First-principles data

We ran PBEsol on cobalt replacing nickel in NiPd (space group No. 166) (x_Co = 12.5%) and found that its mean density of states in a window of roughly ±0.4 eV centred on E_F is 1.426 states/eV per atom, its spin polarisation near the Fermi level is -62.39 %, its total magnetic moment per cell is 9.342 μ_B and its maximum site-projected spin moment is 1.984 μ_B.
We ran AM05 on the (110) face of chalcopyrite silver selenogallate (6.4-Å-thick slab) and found that its calculated electronic band gap is 1.63 eV. Experimentally, bulk AgGaSe2 (chalcopyrite, I-42d) has a band gap of 1.8 eV (298 K, direct).